DFT results

Calculations on a free-standing 2D crystal of 2H-PbI2 (2-layer) with r2SCAN+D3(BJ) yield an electron affinity of 3.74 eV.
Calculations on the (11-20) surface of Sn2GeSi [R3m] (4.3 Å film, hydrogen-capped) with PBE yield an electron affinity of 3.34 eV.
With PBEsol, we obtain for HfPtGe2 (100) [Pmn2_1, #31] (3.9 Å slab) an electron affinity of 4.04 eV.
With PBE, we obtain for rhombohedral LaOF (11-20) (8.0 Å slab) an electron affinity of 1.12 eV.